First-principles data

compound & symmetry & system & theory & remark & result \\
\hline
VAu$_{4}$ & I4/mmm & +3% biaxial strain in the (001) plane & r2SCAN meta-GGA & - & lattice constant a 2.938 Å; lattice constant c 19.53 Å; density 16.52 g/cm³; mean distance to the nearest neighbour 2.808 Å; shortest distance from Au to its first shell of neighbours 2.739 Å; longest distance from Au to its first shell of neighbours 2.939 Å \\
SnPtS$_{2}$Se$_{2}$ & C2/m & -1.6% uniaxial strain along [001] & rVV10 & without LO-TO splitting & highest zone-center phonon 303 cm⁻¹ \\
delta1-molybdenum mononitride & - & +1.2% shear strain between [11-20] and [0001] & HSE06 hybrid DFT & - & density of states within about 0.2 eV of the Fermi level 0.440 states/eV per atom; mean Fermi velocity 7.705 10⁵ m/s; energy relative to the unstrained cell 0.645 meV/atom; shear stress 1.835 GPa \\
SnGe$_{4}$Si & Imm2 & at 4.5 GPa & GGA-PBEsol & - & volume 23 Å³ per atom \\
BaCa$_{2}$FeO$_{5}$ & Immm & - & r2SCAN meta-GGA & - & density 4.862 g/cm³; mean distance to the nearest neighbour 2.132 Å; lattice constant a 3.757 Å; lattice constant b 5.798 Å; lattice constant c 11.08 Å; mean distance from Ca to its 7 nearest neighbours 2.415 Å \\
KGeO6I & P312 & +1.2% uniaxial strain along [1-100] & GGA-PBEsol & without LO-TO splitting & highest zone-center phonon 688 cm⁻¹ \\
CrTiCN & R3m & at 7.5 GPa & r2SCAN meta-GGA & - & lattice constant a 2.988 Å; lattice constant c 14.23 Å; density 5.701 g/cm³; mean distance to the nearest neighbour 2.067 Å; mean distance from the Cr site to its 6 nearest neighbours 2.082 Å \\
Mo$_{3}$Cu$_{2}$ & I4/mmm & - & HSE12s & - & density of states within about 0.2 eV of the Fermi level 0.662 states/eV per atom \\
BeCdO$_{2}$ & Pmn2$_{1}$ & - & r2SCAN meta-GGA & without LO-TO splitting & highest zone-center phonon 848 cm⁻¹ \\
Ta2SiP3 & P-4m2 & - & GGA-PBEsol & - & formation energy -0.7 eV per atom \\
Ba$_{2}$V$_{3}$O$_{9}$ & P2$_{1}$ & +1% biaxial strain in the (001) plane, other dimensions held & GGA-PBEsol & - & lowest optical phonon at the zone centre (negative if imaginary) 49.89 cm⁻¹ \\
GaAl$_{2}$B$_{2}$N$_{5}$ & Cm & - & HSE06 hybrid DFT & - & formation energy -0.9 eV per atom \\
SrAl & Pm-3m & - & r2SCAN meta-GGA & doubtful & density of states within about 0.2 eV of the Fermi level 0.567 states/eV per atom; mean Fermi velocity 7.360 10⁵ m/s \\
Cd$_{2}$GeSiAs$_{4}$ & I-4 & - & PET-MAD-S 1.6 (machine-learned potential) & - & lowest optical phonon at the zone centre (negative if imaginary) 52.51 cm⁻¹; mean lattice thermal conductivity at 300 K 7.680 W/(m K); lattice thermal conductivity across the c axis at 300 K 7.808 W/(m K); lattice thermal conductivity along the c axis at 300 K 7.426 W/(m K); mean lattice thermal conductivity at 300 K with a single isotope of each element 7.803 W/(m K) \\
Nb2AuB2 & Cmmm & - & PET-OMAD-S (machine-learned potential) & - & formation energy -0.6 eV per atom \\
MoWCo6 & Cmmm & - & GGA-PBEsol & - & volume 11 Å³ per atom \\